Calculated properties

Q: What does HISS give for an O vacancy–N complex near the amorphous Al2O3/bixbyite In2O3(001) interface (1.9 Å into the a-Al2O3 from interface 1) (remark: one site in one model; one charge is only metastable; the glass itself may hold the carrier; the same calculation in HSE06 missed its lab check)?
A: The transition level above valence band of bixbyite In2O3 (0/-1) is 3.67 eV.